## H-decorated B_Si near the (001) Si–SiO2 interface, Si side of interface 1, d = 7.8 Å
r2SCAN meta-GGA results
remark: one site in one model; not checked against measurements
binding energy (positive if bound) relative to a free H atom (charge -1 before and after): 1.17 eV
binding energy (positive if bound) relative to a free H atom (Fermi level at the VBM of Si): 2.19 eV
binding energy (positive if bound) relative to a free H atom (Fermi level at mid-gap of Si): 1.81 eV
binding energy (positive if bound) relative to a free H atom (Fermi level at the CBM of Si): 1.44 eV